Simulation summary

When a free-standing 0.94 nm diameter [10-10] nanowire of Ru in P63/mmc (24 atoms per repeat, 300 K, current along the wire) is calculated with DFT-r2SCAN (remark: not checked against measurements; magnetic here, unlike the bulk, perhaps spuriously; functionals differ widely on its moments), the ballistic conductance is 5.66 G₀, the ballistic Landauer conductance per cross-sectional area G/A is 0.633 ×10¹⁵ S/m², the ballistic conductance per unit area relative to bulk is 0.450, the bulk-normalized conductivity (CRTA, same τ as bulk) is 0.186 and the percentage of ballistic conductance carried by majority-spin electrons is 58 %.
We ran ωB97M-V//ωB97X-D3(BJ) on the gas-phase dissociation ZnH(hmds) → Zn(hmds) + H (hmds: bis(trimethylsilyl)amido) (remark: not checked against measurements) and found that its 0 K bond dissociation energy is 3.52 eV.
When YNiSn in Pnma, orthorhombic (structure optimized with r2SCAN, axes chosen so that c > a > b) is calculated with r2SCAN with spin–orbit coupling, the ρ₀λ product along a (constant mean free path approximation) is 22.3 ×10⁻¹⁶ Ω m², the ρ₀λ product along b (constant mean free path approximation) is 12.0 ×10⁻¹⁶ Ω m², the ρ₀λ product along c (constant mean free path approximation) is 25.5 ×10⁻¹⁶ Ω m² and the resistivity × mean free path (constant MFP, based on direction-averaged conductivity) is 17.9 ×10⁻¹⁶ Ω m².
We ran LC-ωPBE-D3(BJ)/SMD//B3LYP-D4 on the attack by the O atom of aqueous NH₂OH on Ta₂O₅ (modeled by the TaO(OH)₂-OTaO(OH)₂ cluster) with rupture of the Ta–O bond (3 additional explicit waters, etchant concentration 1 mol/L, via initial coordination of the entering group to the metal) (remark: this method missed its lab check; includes the metal's uptake of water; the metal may hold too few waters; forms with a further bridge, which can be much lower, were left out) and found that its Gibbs free energy of the product complex relative to the separated reactants at 25 °C is -33.3 kJ/mol.
We ran r2SCAN-D4//ωB97X-D3(BJ) on the gas-phase dissociation Ta(NtBu)(NEtMe)3 → Ta(NtBu)(NEtMe)2 + NEtMe (remark: not checked against measurements) and found that its 0 K bond dissociation energy is 3.75 eV.
We ran rev-vdW-DF2 on the conversion of surface-bound SiCl₃N(C(CH₃)(NCH(CH₃)₂))(CH(CH₃)₂) to surface-bound SiCl₂N(C(CH₃)(NCH(CH₃)₂))(CH(CH₃)₂) plus one chlorine adatom on the cobalt/silicon-terminated (100) face of CoSi (remark: not checked against measurements; a lower, chelated state may have been missed) and found that its ΔE_rxn (species adsorbed separately) is -1.84 eV.
We ran r2SCAN with HSE06 band edges on a Gd substitutional on In in IGZO (ZnInGaO₄) in R3m, rhombohedral (dopant-favourable growth limit, (Δμ_Gd, Δμ_In) = (-7.92, -2.98) eV with respect to the elements) (remark: the guest's 4f shell is frozen; not checked against measurements) and found that its E_f(q = 0, E_F = E_VBM) is 0.71 eV and its formation energy for E_F in the middle of the band gap is 0.71 eV.
We ran ωB97M-V//ωB97X-D3(BJ) on gaseous ZrCl3(NEt2) (name: trichloro(diethylamido)zirconium) and found that its energy change of the cation on relaxation from the neutral geometry is -0.67 eV and its anion relaxation energy (E_relaxed − E_neutral geometry) is -0.63 eV.